Calculated properties

According to r2SCAN+rVV10, monoclinic Cs2PbBr4 (C2/m) has a volume of 38.8 Å³ per atom.